Simulation summary

When monoclinic BiRbSiS4 (space group P2_1/c, monoclinic) is calculated with DFT-r2SCAN, the volumetric mass density is 3.92 g/cm^3, the formation energy ΔE_cp relative to the most competing phases is -24 meV atom⁻¹ and the atomization energy per atom is 3.72 eV per atom. Experiment gives BiRbSiS4 (monoclinic) a density of 4.015 g/cm³ (153 K, X-ray density).
We ran DFT-r2SCAN on monoclinic Ti5HfC3 (space group C2/m, monoclinic) and found that its volumetric mass density is 6.03 g/cm^3, its formation energy ΔE_cp relative to the most competing phases is 19 meV atom⁻¹, its atomization energy per atom is 6.59 eV per atom and its DOS(E_F) is 0.36 per eV per atom.
When Ti3P-type Ta3Ge is calculated with DFT-PBEsol, the volumetric mass density is 15.06 g/cm^3, the formation energy ΔE_cp relative to the most competing phases is -31 meV atom⁻¹ and the DOS(E_F) is 0.54 per eV per atom. Experimentally, Ta3Ge (Fe3P type, I-4) has a density of 14.83 g/cm³ (X-ray density, X-ray powder diffraction).
When rhombohedral Ru3Nb2Ge2 (space group R3m, rhombohedral) is calculated with DFT-r2SCAN, the volumetric mass density is 9.49 g/cm^3, the formation energy ΔE_cp relative to the most competing phases is -41 meV atom⁻¹ and the atomization energy per atom is 6.11 eV per atom.
We ran DFT-r2SCAN on BaSrSiS4 (space group P21/m) and found that its volumetric mass density is 3.47 g/cm^3, its formation energy ΔE_cp relative to the most competing phases is -14 meV atom⁻¹ and its atomization energy per atom is 4.77 eV per atom.
We ran DFT-PBEsol on hexagonal Sn3Zr5C (space group P6_3/mcm, hexagonal) and found that its volumetric mass density is 7.74 g/cm^3, its formation energy ΔE_cp relative to the most competing phases is -18 meV atom⁻¹ and its DOS(E_F) is 0.71 per eV per atom.
We ran DFT-r2SCAN on triclinic TiZr16Pb15O48 (space group P1, triclinic) (spin-paired calculation) and found that its volumetric mass density is 7.68 g/cm^3 and its atomization energy per atom is 6.16 eV per atom.
When orthorhombic HfTeSe4 (space group Cmc2_1, orthorhombic) is calculated with r2SCAN+D4, the volumetric mass density is 6.12 g/cm^3 and the formation energy ΔE_cp relative to the most competing phases is 22 meV atom⁻¹.
When KCu4As2 (space group R-3m) is calculated with DFT-r2SCAN, the volumetric mass density is 5.90 g/cm^3, the formation energy ΔE_cp relative to the most competing phases is -15 meV atom⁻¹, the atomization energy per atom is 3.39 eV per atom and the DOS(E_F) is 0.28 per eV per atom.
We ran DFT-r2SCAN on orthorhombic MnGe2Se4 (space group Ama2, orthorhombic) and found that its volumetric mass density is 4.85 g/cm^3, its formation energy ΔE_cp relative to the most competing phases is 135 meV atom⁻¹ and its atomization energy per atom is 3.35 eV per atom.
We ran r2SCAN+U on monoclinic manganese(III) metaphosphate (MnP3O9) (space group Cc, monoclinic) and found that its volumetric mass density is 3.05 g/cm^3 and its formation energy ΔE_cp relative to the most competing phases is -27 meV atom⁻¹.
We ran DFT-r2SCAN on Nb4VSi3 (space group I4/mcm) and found that its volumetric mass density is 6.81 g/cm^3, its formation energy ΔE_cp relative to the most competing phases is -17 meV atom⁻¹, its atomization energy per atom is 6.29 eV per atom and its DOS(E_F) is 0.41 per eV per atom.
We ran r2SCAN+U on rhombohedral MoV3O6 (space group R-3, rhombohedral) and found that its volumetric mass density is 5.22 g/cm^3 and its formation energy ΔE_cp relative to the most competing phases is 83 meV atom⁻¹.
We ran r2SCAN+rVV10 on tetragonal copper(I) sulfide (Cu2S) (space group P4_32_12, tetragonal) and found that its volumetric mass density is 6.14 g/cm^3, its formation energy ΔE_cp relative to the most competing phases is 26 meV atom⁻¹ and its atomization energy per atom is 3.98 eV per atom. Experimentally, it has a density of 5.93 g/cm³ (tetragonal, quenched high-pressure form, specific gravity). Experimentally, Cu2S (phase not stated) has a cohesive energy of 3.55 eV per atom (heats of formation).
We ran DFT-HSE06 on orthorhombic CrMg14CaO16 (space group Pmmm, orthorhombic) and found that its volumetric mass density is 3.68 g/cm^3 and its formation energy ΔE_cp relative to the most competing phases is 61 meV atom⁻¹.
When tetragonal BiPt4Pd4 (space group I4/mmm, tetragonal) is calculated with DFT-r2SCAN, the volumetric mass density is 16.31 g/cm^3, the formation energy ΔE_cp relative to the most competing phases is 16 meV atom⁻¹, the atomization energy per atom is 4.69 eV per atom and the DOS(E_F) is 0.97 per eV per atom.
When chalcopyrite CuGaTe2 (space group I-42d) is calculated with r2SCAN+rVV10, the volumetric mass density is 6.00 g/cm^3, the formation energy ΔE_cp relative to the most competing phases is -33 meV atom⁻¹ and the atomization energy per atom is 3.36 eV per atom. In the lab, it shows a density of 5.99 g/cm³ (chalcopyrite) and a cohesive energy of 3.239 eV per atom (heat of atomization).
We ran DFT-r2SCAN on monoclinic GaRhY2 (space group P2_1/m, monoclinic) and found that its volumetric mass density is 6.46 g/cm^3, its formation energy ΔE_cp relative to the most competing phases is 43 meV atom⁻¹, its atomization energy per atom is 4.91 eV per atom and its DOS(E_F) is 0.87 per eV per atom.
When monoclinic Mo2BaTeO9 (space group P2_1, monoclinic) is calculated with r2SCAN+rVV10, the volumetric mass density is 5.55 g/cm^3, the formation energy ΔE_cp relative to the most competing phases is -9 meV atom⁻¹ and the atomization energy per atom is 5.44 eV per atom.
When orthorhombic Ga4MgNa (space group Immm, orthorhombic) is calculated with DFT-r2SCAN, the volumetric mass density is 4.67 g/cm^3, the formation energy ΔE_cp relative to the most competing phases is 27 meV atom⁻¹, the atomization energy per atom is 2.52 eV per atom and the DOS(E_F) is 0.22 per eV per atom.
When MnIn31O32 (space group I4mm) is calculated with DFT-r2SCAN, the volumetric mass density is 5.91 g/cm^3, the formation energy ΔE_cp relative to the most competing phases is 15 meV atom⁻¹ and the atomization energy per atom is 4.18 eV per atom.
We ran DFT-r2SCAN on LaIrIn4 (space group Pmma) and found that its volumetric mass density is 9.27 g/cm^3, its formation energy ΔE_cp relative to the most competing phases is 30 meV atom⁻¹, its atomization energy per atom is 3.99 eV per atom and its DOS(E_F) is 0.26 per eV per atom.
When monoclinic VIn20Au3Se32 (space group Cm, monoclinic) is calculated with r2SCAN+rVV10, the volumetric mass density is 5.72 g/cm^3, the formation energy ΔE_cp relative to the most competing phases is 53 meV atom⁻¹, the atomization energy per atom is 3.38 eV per atom and the DOS(E_F) is 0.09 per eV per atom.
We ran DFT-r2SCAN on monoclinic Sc6C3Se2 (space group C2/m, monoclinic) and found that its volumetric mass density is 4.06 g/cm^3, its formation energy ΔE_cp relative to the most competing phases is -14 meV atom⁻¹, its atomization energy per atom is 5.91 eV per atom and its DOS(E_F) is 0.36 per eV per atom.